DFT results

reaction H2* → 2 H* on Si-terminated Mo3Si(110) precovered with 17.7 H per nm², surface cell area 1.35 nm² / harmonic transition-state theory on r2SCAN+rVV10//rev-vdW-DF2 (remark: the same calculation in rev-vdW-DF2 missed its lab check on clean surfaces' barriers; an adsorbed state may be short-lived; the layer rearranges into a higher form than its reference, and a lower one may exist; the search may have missed a lower arrangement of the layer) / log₁₀ of the forward rate constant k$_{f}$ (s⁻¹) at 200 °C 8.1 / log₁₀ of the forward rate constant k$_{f}$ (s⁻¹) at 300 °C 8.9 / log₁₀ of the forward rate constant k$_{f}$ (s⁻¹) at 400 °C 9.5
wurtzite AlN (P63mc), Ge on Al's site next to Zn on Al's site, charge 0 / r2SCAN / N Bader charge (one atom, 1.2 Å from the defect center) -1.99 e / N Bader charge (one atom, 2.4 Å from the defect center) -2.15 e / q$_{Bader}$(N) at 2.5 Å from the defect centre (mean of 2 atoms, lower-valued of 2 distinct sets there) -2.25 e / q$_{Bader}$(N) for one atom 2.5 Å from the defect center (higher of 2 distinct values at this distance) -2.15 e / Al Bader charge (one atom, 2.7 Å from the defect center) 2.41 e / N Bader charge (one atom, 3.3 Å from the defect center) -2.16 e
amorphous SiO$_{2}$ surface with 4.1 OH groups per nm², band of the bend of CH bonded to two C and Hf (the 6th highest in wavenumber of 6 such; 3 modes per cell) at the reacting site after the step O-H* + (O)2Hf(C5H5)(NMe2)* → (O)3Hf(C5H5)* + HNMe2 (earlier: HfCp(NMe2)3 binds at O-H and loses NMe2 as HNMe2, then the grafted group loses NMe2 as HNMe2 to another O-H), cell area 1.5 nm² / r2SCAN+rVV10 (remark: not checked against measurements; one small patch, and a learned potential made the glass; the product may have lower forms) / infrared intensity per cell for polarization perpendicular to the surface 120 km/mol
intermediate in the aqueous cleavage of the Si-N bond of Si(OH)3-N(SiH3)2 (a cluster model of silicon nitride) by acetic acid, 3 further explicit waters, etchant at 1 mol/L, associative path; at this point: adduct / B3LYP-D4/C-PCM / distance between the central Si and the leaving N 2.022 Å